Calculated properties

At the PBEsol on HSE06 geometries level, the Mg_Ga-V_O complex in β-gallia (#12) (charge 0, spin 1/2, on the O site with 3 Ga at a mean 1.91 Å and the Ga site with 6 O at a mean 2.00 Å, about C1 symmetry, nucleus: O with 3 Ga at 1.84 to 1.95 Å, 1.84 Å from the atom with the most spin) (remark: this charge is never the stable one) shows a ¹⁷O isotropic hyperfine coupling constant of -44.4 MHz, a ¹⁷O dipolar hyperfine coupling T (A∥ = a_iso + 2T) of -9.30 MHz, a ¹⁷O quadrupolar coupling constant C_Q of 6.63 MHz and a Voronoi spin population of the atom of 0.060 electrons. According to HSE06, Ag_Si in quartz (silicon dioxide) (#154) (charge -2, spin 1/2, about C2 symmetry, nucleus: O with 1 Si at 1.55 Å and 1 Ag at 2.19 Å, 2.19 Å from the atom with the most spin, mean of 2 alike) has a ¹⁷O isotropic hyperfine coupling constant of -40.0 MHz, a ¹⁷O dipolar hyperfine coupling T (A∥ = a_iso + 2T) of -13.0 MHz, a ¹⁷O quadrupolar coupling constant C_Q of -3.11 MHz, a nuclear quadrupole coupling asymmetry η of 0.81, a Voronoi spin population of the atom of 0.075 electrons and a spin-up minus spin-down s occupation in the atom's PAW sphere of 0.005 electrons. At the PBEsol on HSE06 geometries level, the Si_Al-V_Al complex in alpha-aluminium oxide (#167) (charge 0, spin 1, about C1 symmetry, nucleus: O with 3 Al at 1.77 to 1.85 Å, 3.11 Å from the atom with the most spin) shows a ¹⁷O isotropic hyperfine coupling constant of -8.73 MHz, a ¹⁷O dipolar hyperfine coupling T (A∥ = a_iso + 2T) of -13.2 MHz and a Voronoi spin population of the atom of 0.174 electrons. At the HSE06 level, a vacancy of Ge next to a vacancy of O in rutile GeO2 (P42/mnm) (charge -1, spin 1/2, about Cs symmetry, nucleus: O with 2 Ge at 1.90 to 1.91 Å, with the most spin) shows a ¹⁷O isotropic hyperfine coupling constant of -50.7 MHz, a ¹⁷O dipolar hyperfine coupling T (A∥ = a_iso + 2T) of -133 MHz, a ¹⁷O quadrupolar coupling constant C_Q of -13.4 MHz, a nuclear quadrupole coupling asymmetry η of 0.84, a Voronoi spin population of the atom of 0.890 electrons and a spin-up minus spin-down s occupation in the atom's PAW sphere of 0.013 electrons. At the PBEsol on HSE06 geometries level, Mg_Sn in rutile stannic oxide (#136) (charge -1, spin 1/2, about Cs symmetry, nucleus: O with 2 Sn at 2.14 to 2.17 Å and 1 Mg at 2.20 Å, with the most spin) shows a ¹⁷O isotropic hyperfine coupling constant of -17.7 MHz, a ¹⁷O dipolar hyperfine coupling T (A∥ = a_iso + 2T) of -69.5 MHz, a ¹⁷O quadrupolar coupling constant C_Q of -4.38 MHz and a Voronoi spin population of the atom of 0.488 electrons. At the DD-PBE0 on HSE06 geometries level, the H_i-N_i complex in monoclinic hafnium dioxide (#14) (charge -1, spin 1/2, about C1 symmetry, nucleus: O with 4 Hf at 2.10 to 2.28 Å and 1 H at 2.20 Å, 2.58 Å from the atom with the most spin) (remark: this charge is never the stable one) shows a ¹⁷O isotropic hyperfine coupling constant of -9.74 MHz, a ¹⁷O dipolar hyperfine coupling T (A∥ = a_iso + 2T) of -2.84 MHz, a ¹⁷O quadrupolar coupling constant C_Q of -1.05 MHz and a Voronoi spin population of the atom of 0.017 electrons. According to HSE06, the Al_Hf-V_O complex in HZO (HfZrO4) (#7) (polar orthorhombic phase, Hf and Zr in alternate (001) planes, charge 0, spin 1/2, on the O site with 2 Hf and 2 Zr at a mean 2.19 Å, about C1 symmetry, nucleus: O with 2 Zr at 2.04 to 2.12 Å and 1 Hf at 2.14 Å, 5.13 Å from the atom with the most spin) has a ¹⁷O isotropic hyperfine coupling constant of -9.40 MHz, a ¹⁷O dipolar hyperfine coupling T (A∥ = a_iso + 2T) of -1.73 MHz, a ¹⁷O quadrupolar coupling constant C_Q of 1.94 MHz, a nuclear quadrupole coupling asymmetry η of 0.37, a Voronoi spin population of the atom of 0.012 electrons and a spin-up minus spin-down s occupation in the atom's PAW sphere of 0.001 electrons. At the r2SCAN on HSE06 geometries level, Au_Zn in zinc(II) oxide (ZnO) (charge 0, spin 1/2, about Cs symmetry, nucleus: O with 4 Zn at 1.98 to 2.00 Å, 3.02 Å from the atom with the most spin) (remark: in a test radical the isotropic part was over 25% off the all-electron value) shows a ¹⁷O isotropic hyperfine coupling constant of -24.8 MHz and a ¹⁷O dipolar hyperfine coupling T (A∥ = a_iso + 2T) of -5.61 MHz. According to HSE06, Ga on Zn's site next to a vacancy of In in InGaZnO4 (P2/m) (Ga and Zn ordered in rows, charge -1, spin 1/2, on the In site with 6 O at a mean 2.19 Å, about Cs symmetry, nucleus: O with 1 Zn at 2.02 Å and 2 In at 2.22 to 2.23 Å, with the most spin) has a ¹⁷O isotropic hyperfine coupling constant of -50.6 MHz, a ¹⁷O dipolar hyperfine coupling T (A∥ = a_iso + 2T) of -133 MHz, a ¹⁷O quadrupolar coupling constant C_Q of -14.6 MHz, a nuclear quadrupole coupling asymmetry η of 0.02, a Voronoi spin population of the atom of 0.927 electrons and a spin-up minus spin-down s occupation in the atom's PAW sphere of 0.013 electrons. At the HSE06 level, Fe_Ti in anatase titania (#141) (charge -2, spin 2, about D2d symmetry, nucleus: O with 2 Ti at 1.87 to 1.88 Å and 1 Fe at 2.11 Å, 2.11 Å from the atom with the most spin, mean of 2 alike) shows a ¹⁷O isotropic hyperfine coupling constant of -10.1 MHz, a ¹⁷O dipolar hyperfine coupling T (A∥ = a_iso + 2T) of -1.85 MHz, a ¹⁷O quadrupolar coupling constant C_Q of 1.28 MHz, a nuclear quadrupole coupling asymmetry η of 0.85, a Voronoi spin population of the atom of 0.061 electrons and a spin-up minus spin-down s occupation in the atom's PAW sphere of 0.005 electrons. At the r2SCAN on HSE06 geometries level, N on O's site next to interstitial H in HfSiO4 (I41/amd) (charge -1, spin 1/2, about C1 symmetry, nucleus: O with 1 Si at 1.60 Å and 2 Hf at 2.18 to 2.22 Å, 2.18 Å from the atom with the most spin) (remark: this charge is never the stable one; in a test radical the isotropic part was over 25% off the all-electron value) shows a ¹⁷O isotropic hyperfine coupling constant of 2.52 MHz and a ¹⁷O dipolar hyperfine coupling T (A∥ = a_iso + 2T) of -1.04 MHz. At the HSE06 level, the V_O-V_O complex in monoclinic zirconium oxide (charge +1, spin 1/2, on the O site with 4 Zr at a mean 2.21 Å and the O site with 3 Zr at a mean 2.09 Å, about C1 symmetry, nucleus: O with 4 Zr at 2.12 to 2.34 Å, 4.43 Å from the atom with the most spin) shows a ¹⁷O isotropic hyperfine coupling constant of -7.13 MHz, a ¹⁷O dipolar hyperfine coupling T (A∥ = a_iso + 2T) of -4.16 MHz, a ¹⁷O quadrupolar coupling constant C_Q of 0.52 MHz, a nuclear quadrupole coupling asymmetry η of 0.81, a Voronoi spin population of the atom of 0.066 electrons and a spin-up minus spin-down s occupation in the atom's PAW sphere of 0.001 electrons.